Simulation summary

rhombohedral Y8GeTe4S3 (R-3m, #166) by r2SCAN+rVV10 => volume 25.4 Å3/atom
Sc3Zr2 (C2/m) by DFT-r2SCAN => ⟨q_Bader⟩(Sc) 0.52 e, ⟨q_Bader⟩(Zr) -0.79 e
La8Cu3O16 (P1) by DFT-r2SCAN => largest on-site spin moment (sphere-integrated) 0.37 μB
monoclinic La6P2OSe3 (C2/m, #12) by r2SCAN+rVV10 => formation energy -2.24 eV per atom
monoclinic C12H14Br2I4N2Pb (P21/c, #14) by r2SCAN+rVV10 => density-of-states mass md* for holes 1.2 m_e, effective density of states for holes at room temperature 3.1e+19 per cm³, ΔE(VB1–VB2) 0.29 eV
orthorhombic GaMn5V6 (Immm, #71) by DFT-r2SCAN => formation energy -0.20 eV per atom
cubic AgBa2NaH6 (Fm-3m, #225) by DFT-r2SCAN => ΔE(VB1–VB2) 1.91 eV
rhombohedral Al3Ho (R-3m, #166) by DFT-r2SCAN => shear modulus G 67.6 GPa, Young's modulus of elasticity 160 GPa, Poisson's ratio 0.18, mass density 5.41 g/cm3, bulk modulus 82.6 GPa, AU 0.11 [experimental value: Al3Ho (cubic, Pm-3m): density = 5.324 g/cm³ (X-ray density)]
Cs2TlGa3F12 (R-3m) by DFT-r2SCAN => mean Bader basin volume V_Bader of Cs 37.0 Å^3, mean Bader basin volume V_Bader of Tl 27.3 Å^3, mean Bader basin volume V_Bader of Ga 6.5 Å^3, mean Bader basin volume V_Bader of F 14.7 Å^3
monoclinic C14H10BrNO2 (Cc, #9) by r2SCAN+rVV10 => main component Vzz of the EFG tensor at N -9.96 ×10²¹ V/m², (Vxx − Vyy)/Vzz at the N site 0.28, unsigned quadrupole coupling constant (QCC) of N 4.92 MHz, highest-frequency N NQR line 4.04 MHz, main component Vzz of the EFG tensor at Br 74.2 ×10²¹ V/m², (Vxx − Vyy)/Vzz at the Br site 0.10
monoclinic NiCoSb4 (P2/m, #10) by DFT-r2SCAN => 3d orbital population per Co atom (occupied states) 8.1, occupied Co 3d band centre relative to EF -1.70 eV, 3d orbital population per Ni atom (occupied states) 8.9, occupied Ni 3d band centre relative to EF -2.46 eV, 5s orbital population per Sb atom (occupied states) 1.7, occupied Sb 5s band centre relative to EF -9.39 eV
orthorhombic CuP4S3I (Cmce, #64) by r2SCAN+rVV10 => 3d orbital population per Cu atom (occupied states) 9.7, VBM-referenced center of mass of the occupied Cu 3d partial DOS -2.07 eV, 3p orbital population per P atom (occupied states) 3.2, 3p orbital population per S atom (occupied states) 4.3, 5p orbital population per I atom (occupied states) 5.5, VBM-referenced center of mass of the occupied I 5p partial DOS -2.02 eV
monoclinic VSI (P21/m, #11) by r2SCAN+rVV10 => free-carrier plasma frequency 1.39 eV, rms band velocity at the Fermi level 2.69 ×10⁵ m/s, ρλ 70.4 ×10⁻¹⁶ Ω m², minimum plasma energy ħω_p 0.83 eV, max. plasma freq. 1.72 eV, ρλ along the most favorable axis 48.6 ×10⁻¹⁶ Ω m²
orthorhombic Sn4PdRhCa2 (Amm2, #38) by DFT-r2SCAN => formation energy -0.69 eV per atom
monoclinic CHN5O3 (Cc, #9) by r2SCAN+rVV10 shifted to the HSE06 gap => optical absorption edge at 1 μm⁻¹ (direct transitions only) 4.68 eV, computed absorption onset energy minus bandgap 0.04 eV, optical absorption edge at 10 μm⁻¹ (direct transitions only) 4.69 eV, linear absorption coefficient (direct transitions, 589 nm) 0.00 per μm, ideal solar cell efficiency for a 0.5 μm thick absorber with direct absorption only 0.0 %
LaCuGa5 (P4/mmm) by DFT-r2SCAN => worst-axis ρ0λ 14.9 ×10⁻¹⁶ Ω m²
orthorhombic AlAuMoTi (Pmmm, #47) by DFT-r2SCAN => energy width ΔE of the hyperbolic window 0.00 eV, avg. Im ε_inter for λ from 800 to 2500 nm 41
CeY4N5 (I4/m) by DFT-HSE06 => computed Eg 0.00 eV
monoclinic Y5SbS5 (C2/m, #12) by r2SCAN+rVV10 => worst-axis ρ0λ 33.2 ×10⁻¹⁶ Ω m²
rhombohedral Sc8Ge3SeS4 (R-3m, #166) by DFT-r2SCAN => stiffness coefficient c11 163 GPa, stiffness coefficient c12 46.9 GPa, stiffness coefficient c13 56.5 GPa, stiffness coefficient c33 155 GPa, stiffness coefficient c44 73.9 GPa, stiffness coefficient c14 -14.1 GPa
monoclinic Sn3Zn2O8 (C2/m, #12) by DFT-r2SCAN => r2SCAN Eg w/o SOC 1.98 eV
trigonal AlCu2Ni3 (P-3m1, #164) by DFT-r2SCAN => Ni-3d N(EF) per eV per Ni atom 0.86, Cu-3d N(EF) per eV per Cu atom 0.14, Al-3p N(EF) per eV per Al atom 0.16
orthorhombic InAg2 (Cmcm, #63) by DFT-r2SCAN => main component Vzz of the EFG tensor at Ag 0.93 ×10²¹ V/m², (Vxx − Vyy)/Vzz at the Ag site 0.01, main component Vzz of the EFG tensor at In 3.38 ×10²¹ V/m², (Vxx − Vyy)/Vzz at the In site 0.98, unsigned quadrupole coupling constant (QCC) of In 63.0 MHz, highest-frequency In NQR line 9.63 MHz
monoclinic CuCaNa2F6 (P21/c, #14) by r2SCAN+U => ⟨q_Bader⟩(Na) 0.91 e, ⟨q_Bader⟩(Ca) 1.67 e, ⟨q_Bader⟩(Cu) 1.44 e, ⟨q_Bader⟩(F) -0.82 e